Computed values

| crystal | symmetry | system | theory | remark | result |
|---|---|---|---|---|---|
| Sr3PbHf4Ge4O20 | P2 | temperature: 300 | HSE06 | - | mean lattice contribution to the thermal conductivity at 300 K with all elements monoisotopic (Boltzmann equation, HSE06) 1.55 W m-1 K-1; τ_4ph⁻¹/τ_tot⁻¹ for heat-carrying phonons at T = 300 K (HSE06, Boltzmann equation) 13.5 %; thermal-conductivity-weighted median phonon mean free path at 300 K from HSE06 BTE calculations 3.7 nm |
| SnGe2Si5 | R-3m | temperature: 300 | HSE06 | k-mesh untested | mean lattice contribution to the thermal conductivity at 300 K with all elements monoisotopic (Boltzmann equation, HSE06) 41.41 W m-1 K-1 |
| Ba3Ta6Si4O26 | P-62m | temperature: 300 | HSE06 | - | mean lattice contribution to the thermal conductivity at 300 K with all elements monoisotopic (Boltzmann equation, HSE06) 3.19 W m-1 K-1; τ_4ph⁻¹/τ_tot⁻¹ for heat-carrying phonons at T = 300 K (HSE06, Boltzmann equation) 9.6 %; thermal-conductivity-weighted median phonon mean free path at 300 K from HSE06 BTE calculations 22.3 nm |